* a free-standing (110) film of 6 cation layers cut from rutile (P42/mnm) TiO2, 2×1 cell, bare, doped with 1 Al for Ti and 1 F for O per 38 Å² cell, dopants in the second cation layer: r²SCAN+rVV10 (remark: this method missed its lab check) ΔE_seg vs. mid-slab site (< 0 if segregation is favored) -0.232 eV per Al
* a free-standing (001) film of 6 cation layers cut from monoclinic (P21/c) ZrO2, 2×1 cell, bare, doped with 2 Al for Zr and 1 O vacancy per 54 Å² cell, dopants in the outermost cation layer: r²SCAN+rVV10 (remark: this method missed its lab check; the doped film is only metastable with the dopants in the middle) ΔE_seg vs. mid-slab site (< 0 if segregation is favored) -0.936 eV per Al